{"compound": "Pd2Se3", "space_group": "Pbcn", "method": "HSE06", "calculated bandgap energy [eV]": 0.0}